First-principles data

crystal & space group & functional & net moment [μB per atom] \\
\hline
Co$_{2}$Na$_{4}$K$_{2}$O$_{5}$ & P4$_{2}$/mnm, tetragonal & r2SCAN+U & 0.00 \\
Mg$_{3}$B$_{2}$N$_{4}$ & P4$_{2}$/nnm, tetragonal & r2SCAN & 0.00 \\